compound & case & functional & remark & result \\
\hline
Si(111)-H surface & reaction GeCl2(g) + H* → GeHCl2* (insertion in a surface bond) at a surface Si atom, surface supercell of 1.15 nm² & transition-state theory on RPBE//r²SCAN+rVV10 & not checked against measurements & common logarithm of the barrier-crossing frequency per free site, in s⁻¹, from the gas at 1 Torr and 400 °C -9.5; common logarithm of the barrier-crossing frequency per free site, in s⁻¹, from the gas at 1 Torr and 600 °C -7.0; common logarithm of the barrier-crossing frequency per free site, in s⁻¹, from the gas at 1 Torr and 800 °C -5.4; common logarithm of the barrier-crossing frequency per free site, in s⁻¹, from the gas at 1 Torr and 1000 °C -4.2 \\
bare WC(0001), ending in W & ordered monolayer of the carboxylic acid C9H18O2 (R-COOH → RCOO* + ½ H2, R = octyl), 5.47 × 10¹⁴ molecules/cm², 2 per cell & optB88-vdW on rev-vdW-DF2 geometries & not checked against measurements; noisy by about 0.05 eV & bare-substrate work function 5.08 eV \\
bond cleavage in HCHO* to yield CH2* and O* on Mo(110) with an acetylacetonate adlayer of 2.3 ligands nm⁻² & 1.75 nm² cell, acac: acetylacetonate & harmonic transition-state theory on r²SCAN+rVV10//rev-vdW-DF2 & the same calculation in rev-vdW-DF2 missed its lab check on clean surfaces' barriers; the layer rearranges into a lower form than its reference; the layer has a lower arrangement that the search missed & 300 °C reverse rate constant per site at unit coverages, log10(k/s⁻¹) -8.0 \\
OH-functionalized amorphous SiO2 at 4.1 OH/nm² & etch step (*O)Si(OH)3 + H2O(g) + H2O(g) → *OH + H2O(g) + Si(OH)4(g) (H2O breaking the last Si-O back bond, with a second H2O as the proton's relay; once the site has reacted with 2 H2O), at the silicon atom originally bound to oxygen at 1.62, 1.63, 1.63 and 1.63 Å, with the 1.63 Å bond being cleaved, 1.45 nm² slab model & r²SCAN+rVV10 & one patch of a glass that a learned potential made; one site of one small amorphous model; the surface is metastable, as it has a lower form & vibrational zero-point term in the energy of co-adsorption of both unreacted molecules 0.22 eV; zero-point vibrational energy (ZPVE) correction to the reaction energy, with reactants and products at infinite separation 0.00 eV \\